compound, symmetry, case, theory, magnetic moment per atom [Bohr magnetons per atom]
tetragonal TiRhNi2, I4/mmm, at a pressure of 4.5 GPa, r²SCAN-L, 0.23